According to PET-OMAD-S (machine-learned potential), Pb3Mg2S5 (space group R-3m, No. 166) has a C44 of 46.19 GPa, a Poisson's ratio (Voigt–Reuss–Hill average) of 0.264, a polycrystalline P-wave velocity of 4.170 km/s, an isotropic aggregate V_S of 2.361 km/s and a Debye temperature from elastic constants of 277.8 K.

At the DFT (PBEsol) level, Hf2GeN4 (space group I-42d, No. 122) (uniaxial [001] strain of -2.4%) shows an ε_s of 31.3.